iridium solute at the Σ9 (221)[11̄0] coincidence-site-lattice symmetric tilt boundary in bcc molybdenum, solute coverage of one atom per 0.89 nm² | PBEsol (remark: only its sign in r2SCAN was checked against measurements) | Rice-Wang strengthening energy per solute atom (positive = strengthening, negative = embrittling), solute in its most stable site on either fracture surface 0.62 eV
a-InGaZnO (In:Ga:Zn = 3:1:1), Zn atom (bonded to 4 O; 2.25 Å from the defect) at an O vacancy with one H 3.4 Å away (charge -1; as H on metal; the missing O was bonded to 2 In, 1 Ga and 1 Zn; the metals nearest to the vacant site are In at 1.9 Å, In at 1.9 Å, In at 2.5 Å, Zn at 2.5 Å and Ga at 3.3 Å) | HSE06 on r2SCAN geometries (remark: such values missed their lab check; a learned potential made the glass; metals trap two of the electrons, and in HSE06 such forms are almost never as stable as charge +1) | zinc-67 quadrupolar coupling C_Q -18.9 MHz
single antimony adatom at an A-type step, with its square microfacet, on Pd(111) | transition-state theory on r2SCAN+rVV10 with PBEsol's prefactor (remark: this method missed its lab check on barriers; the slab's magnetism may be an artefact) | Γ_edge per path for hops along the step foot at 25 °C 7400 s⁻¹ | Γ_edge per path for hops along the step foot at 100 °C 400000 s⁻¹ | Γ_edge per path for hops along the step foot at 250 °C 3.7e+07 s⁻¹ | Γ_edge per path for hops along the step foot at 400 °C 4.6e+08 s⁻¹
hydroxyl-covered (0001) face of alpha-Al₂O₃ bearing 15.3 bridged OH groups per square nanometre, surface O atom (bonded to 2 Al, and to Hf of the adsorbate; level with the adsorbate-free surface's top heavy atom; one of 2 alike) beside the adsorbed product of the step O-H* + O-Hf(OH)3* → (O)2Hf(OH)2* + H2O (earlier: HfCl4 binds at O-H and loses Cl as HCl, then H2O replaces the grafted group's Cl with OH, releasing HCl (three times)), coverage = 0.73/nm2 | r2SCAN ΔSCF on r2SCAN+rVV10 geometries (remark: its lab check passed, but had no case like this; the product may have lower forms) | O 1s core ionization energy (relative to the vacuum level of the surface with no adsorbate, calibrated using one experimental peak) 534.08 eV | O 1s chemical shift referenced to the substrate's own O 1s line -0.16 eV | initial-state contribution to the substrate-referenced oxygen 1s binding-energy shift -0.19 eV | final-state contribution to the O 1s core-level shift relative to the substrate peak 0.03 eV
OH-terminated monoclinic HfO₂(001) (7.6 bridging OH nm⁻²), band of the O-H stretch of hydrogen-bonded OH bonded to two Hf (the lower in wavenumber of 2 such; one mode per cell) at the reacting site after the step O-H* + (O)2HfCl2* → (O)3HfCl* + HCl (earlier: HfCl4 binds at O-H and loses Cl as HCl, then the grafted group loses Cl as HCl to another O-H; one surface proton had also moved), lateral cell size 1.1 nm² | r2SCAN+rVV10 (remark: such values missed their lab check in r2SCAN+rVV10; the product may have lower forms; rough for a hydrogen-bonded group) | anharmonic vibrational frequency in the Morse approximation 2539 cm⁻¹
W(110) surface carrying 7.1 adsorbed iodine atoms per nm², with no termination before adsorption, lateral cell area of 0.85 nm² | r2SCAN+rVV10 (remark: this method missed its lab check on level shifts) | WF 3.92 eV | Φ(modified) − Φ(unmodified) -1.01 eV
ordered Hf₀.₅Zr₀.₅O₂ (space group Pc), Ta_Hf–Oᵢ pair, polar orthorhombic phase, Hf and Zr in alternate (001) planes, charge +1, on the O site with 2 Zr at 2.04 to 2.16 Å and 1 Hf at 2.13 Å, atom: Zr with 8 O at 2.09 to 2.34 Å, 2.1 Å from the defect | PBEsol ΔSCF on r2SCAN geometries (remark: such values missed their lab check, which had only other elements) | Zr 3d core-level shift relative to the perfect crystal 0.10 eV
aqueous cleavage of the Si-O bond of Si(OH)3-OB(OH)2 (a cluster model of borosilicate glass) by F⁻ with NH4⁺, associative mechanism, 3 additional explicit waters, preformed etchant complex at 1 mol/L | PBE0-D3(BJ)/SMD//B3LYP-D4 (remark: this method missed its lab check; the change with temperature is unreliable) | log₁₀(k_TST/s⁻¹) per bond (80 °C, [preassociated etchant] = 1 M) 3.6
cubic CoAl (space group Pm3̄m), stretched along [100], otherwise unconstrained | r2SCAN (remark: run without spin, though a magnetic state lies lower at the highest stress) | elastic strain energy per atom under a tensile strain of 1% 0.9 meV per atom | elastic strain energy per atom under a tensile strain of 2.5% 5.2 meV per atom | elastic strain energy per atom under a tensile strain of 5% 18.8 meV per atom | elastic strain energy per atom under a tensile strain of 7.5% 38.4 meV per atom | elastic strain energy per atom under a tensile strain of 10% 62.6 meV per atom | elastic strain energy per atom under a tensile strain of 12.5% 90.4 meV per atom
amorphous Ru₇₂B₂₈ with one Ru atom replaced by Re, avg. over sites | r2SCAN (remark: this method missed its lab check; a learned potential made the glass; sites were chosen for an easy hop of the host's atom) | relative activation energy for vacancy hopping vs Ru (barrier difference less binding) 0.24 eV
amorphous In-Ga oxide (In:Ga = 1:5), Ga atom (bonded to 4 O; 3.77 Å from the defect) at interstitial H (charge -1; as H on metal; nearest metals Ga at 1.5 Å, Ga at 2.3 Å, Ga at 2.9 Å, Ga at 3.3 Å and In at 3.4 Å) | r2SCAN (remark: not checked against measurements; a learned potential made the glass; usually not the lowest form at this charge; without the cell's charged background, about 0.2 eV higher per unit of positive charge; with the core hole its sign may differ) | initial-state Ga 1s core-level shift (CLS) from the mean Ga binding energy in the defect-free film 0.48 eV | ΔE_B(Ga 1s, initial state) with respect to the same site in the defect-free cell 0.11 eV
α-Ga₂O₃, C_O center, charge state -1, 1 unpaired electron, free-carrier scattering neglected, defect concentration 1 × 10²⁰ cm⁻³ | PBEsol (partly with r2SCAN force constants) + T-matrix and Boltzmann transport (remark: the same calculation in r2SCAN missed its lab check on dopants that give free carriers; leaves out scattering by the defect's spin or reorientation; the change in the bonds probably reaches beyond the atoms calculated) | avg. phonon-defect scattering rate (ΔM only, f = 1.5 THz) 0.00078 ns⁻¹ | avg. phonon-defect scattering rate (ΔM only, f = 2 THz) 0.0023 ns⁻¹ | avg. phonon-defect scattering rate (ΔM only, f = 3 THz) 0.010 ns⁻¹ | avg. phonon-defect scattering rate (ΔM only, f = 4 THz) 0.020 ns⁻¹ | avg. phonon-defect scattering rate (ΔM only, f = 6 THz) 0.016 ns⁻¹ | avg. phonon-defect scattering rate (ΔM only, f = 8 THz) 0.70 ns⁻¹
reaction NiCp2* → Ni(Cp)* + (Cp)* on Ni/Si-terminated NiSi(111) precovered with 7.8 Ni per nm², simulation cell of 1.54 nm² in the surface plane | harmonic transition-state theory on RPBE//rev-vdW-DF2 (remark: may be too fast, as any rise to the separated fragments isn't counted) | common logarithm of the reaction probability per molecule striking the surface from the gas at 300 °C 0.0
p-OSG (SiCOH) with 2 CH3 per 3 Si (cell composition Si₂₇C₁₈O₄₅H₅₄), reaction Si-CH3 + H2S → Si-SH + CH4 of one molecule with one Si-CH3 bond, at one 1.84 Å bond picked as typical, with the attacked Si bonded to O at 1.62, O at 1.62, O at 1.64 and C at 1.84 Å, and the leaving C to H at 1.09, H at 1.09, H at 1.09 and Si at 1.84 Å at angles of 111°, 111° and 111° to the bond | r2SCAN on r2SCAN+rVV10 geometries (remark: barely checked against measurements; the glass is a bond-switching model; probably about 0.2 eV too low, to judge by coupled cluster on molecules) | E(TS) − E(free molecule) − E(empty glass) 2.45 eV | ΔE‡ relative to the molecule's lowest minimum beside the bond 2.59 eV
Ge(110) with a single hydrogen atom chemisorbed on each first-layer germanium atom, etch step (*Ge)(*GeH)2GeBr + HF(g) → (*Ge)(*GeH)GeBrF + *GeH2 (HF breaking the Ge-Ge chain bond), periodic slab with a lateral area of 1.36 nm² | RPBE//r2SCAN+rVV10 (remark: r2SCAN+rVV10 missed its lab check on barriers) | activation energy from the adsorbed state 2.56 eV | transition-state energy relative to the separated reactants 2.45 eV | reverse activation energy 0.96 eV
amorphous In-Ga-O with In:Ga = 2:1, Ga atom (bonded to 5 O; to 4 O without the defect; 2.42 Å from the defect) at interstitial H (charge -1; as a hydroxyl; nearest metals In at 2.4 Å, Ga at 2.4 Å, In at 2.6 Å, In at 2.6 Å and In at 3.1 Å) | r2SCAN (remark: not checked against measurements; a learned potential made the glass; metals trap two of the electrons, and in HSE06 such forms are almost never as stable as charge +1; includes a lasting rearrangement of the glass; without the cell's charged background, about 0.2 eV higher per unit of positive charge; with the core hole its sign may differ) | initial-state Ga 1s core-level shift (CLS) from the mean Ga binding energy in the defect-free film 0.23 eV | ΔE_B(Ga 1s, initial state) with respect to the same site in the defect-free cell 0.01 eV